DFT results

Ca2ZnO3 in Immm (+3.6% biaxial strain in the (001) plane) was studied in HSE06@PBE, where its calculated Eg equals 3.8 eV. trigonal Be7HgS6Te2 in P3m1 was studied in SevenNet-0 (machine-learned potential), where its cell volume per atom equals 18 Å³ per atom. rhombohedral BrF2Na in R-3m was studied in MS2 (remark: doubtful: it includes the strain energy of another functional's geometry), where its enthalpy of formation equals -1.5 eV atom⁻¹. monoclinic ordered Hf0.5Ti0.5Si in P21/m was studied in DFT (PBEsol), where its density of states within about 0.2 eV of the Fermi energy equals 0.272 states/eV per atom. monoclinic SSeSn in P2/m ([001] axis strained uniaxially by +1%) was studied in r²SCAN+D3(BJ)-ATM, where its strain energy equals 0.835 meV atom⁻¹ and its σ (uniaxial, tension positive) equals 1.072 GPa. hexagonal ordered HgS0.5Se0.5 in P63mc was studied in DFT (PBE) (remark: without LO-TO splitting), where its ω_max(Γ) equals 238 cm-1. rhombohedral ordered Mg0.5Cd0.5S in R3m (biaxially strained by +2% in the (0001) plane) was studied in RPBE, where its hole conductivity effective mass (directional harmonic mean) equals 0.484 m_e, its strain energy equals 5.675 meV atom⁻¹ and its average in-plane stress (tensile positive) equals 1.755 GPa. Within Stillinger-Weber (force field), Zn2SSe in P3m1 (+1.6% biaxial strain in the (0001) plane) is found to have a cell volume per atom of 22 Å³ per atom. antiperovskite CCo3Mg was studied in PW91, where its magnetization M equals 0.2 Bohr magnetons per atom. Within r2SCAN meta-GGA, tetragonal calcium titanate in I4/mcm ([110] axis strained uniaxially by -2%) is found to have a calculated Eg^dir of 2.761 eV. In the lab, unstrained CaTiO3 (orthorhombic perovskite, Pnma) shows a smallest direct gap of 3.5 eV (Gamma-Gamma, approximate). Within Stillinger-Weber (force field), 2H-zinc sulphide is found to have a ΔE (vs. P3m1 phase) of 0.01 meV atom⁻¹. hexagonal ordered Ta0.5Nb0.5Co3 in P-6m2 (uniaxial [0001] strain of +2.4%, laterally clamped) was studied in PW91, where its calculated Eg equals 0.0 eV.